DFT results

Crystal	Functional	Remark	Result
the reaction Ru(Cp)* + O* → Ru* + cyclo[CH(O)CHCHCHCH]* on Ru(0001)	harmonic transition-state theory on r2SCAN+rVV10//rev-vdW-DF2	the same calculation in rev-vdW-DF2 missed its lab check on barriers; the saddle is only one stage's, and another may be higher; DFT didn't follow the whole path	log10 of the forward rate constant in s⁻¹ (200 °C, per site at unit coverages) -15.3; log10 of the forward rate constant in s⁻¹ (300 °C, per site at unit coverages) -10.7; log10 of the forward rate constant in s⁻¹ (400 °C, per site at unit coverages) -7.5; log10 of the backward rate constant in s⁻¹ (300 °C, per site at unit coverages) 4.3
SiHCl3(ads) → SiCl3(ads) + H(ads) on the Mo(111) surface	harmonic transition-state theory on RPBE//rev-vdW-DF2	it probably has a faster way to split; the saddle is mainly another motion than the bond's breaking; further bonds break past the saddle; the reactant is unbound in this method, so this means little	log10 of the forward rate constant in s⁻¹ (200 °C) 12.2; log10 of the forward rate constant in s⁻¹ (300 °C) 12.3; log10 of the forward rate constant in s⁻¹ (400 °C) 12.3